Simulation summary

formula; space group; theory; remark; highest optical phonon frequency at Γ [1/cm]
monoclinic IrSnTe4; C2/m, #12; PET-MAD-S 1.6 (machine-learned potential); without LO-TO splitting; 154
Ta3Mo3C4; P4mm; PBEsol; without LO-TO splitting; 742
orthorhombic TiPdP; Pnma, #62; PBEsol; without LO-TO splitting; 392
La5GaSe4; I4/m; MACE-MPA-0 (machine-learned potential); without LO-TO splitting; 144
cubic YScIrZn; F-43m, #216; PET-OMAD-S (machine-learned potential); without LO-TO splitting; 217
hexagonal Mg4Pt2GaGe; P-6m2, #187; PBEsol; without LO-TO splitting; 329
tetragonal YCu4As2; P4_2/mnm, #136; PBEsol; without LO-TO splitting; 247
tetragonal Cu5Al4; I4/mmm, #139; PET-MAD-S 1.6 (machine-learned potential); without LO-TO splitting; 324